At the transition-state theory on optB88-vdW//r2SCAN+rVV10 (no better than guessing on published processes) level, the initial uptake of bis(ethylcyclopentadienyl)ruthenium after the inhibitor hexafluoroacetylacetone (enol) (100 Pa; a full layer wherever it stays) on bare Ru(0001) versus amorphous Si3N4 with 4.3 NH2 and 4.3 NH per nm² (precursor partial pressure 10 Pa) (remark: r2SCAN+rVV10 missed its lab check on sticking probabilities; first steps on ideal surfaces, not a film's selectivity; one patch of a glass that a learned potential made; the slab has a lower form; this approach missed its lab check on selectivity; uptake on Ru(0001) is rough) shows a log10 uptake rate on Ru(0001) minus log10 uptake rate on Si3N4 at 150 °C of 32.8, a log10 uptake rate on Ru(0001) minus log10 uptake rate on Si3N4 at 250 °C of 25.5 and a log10 uptake rate on Ru(0001) minus log10 uptake rate on Si3N4 at 350 °C of 20.6.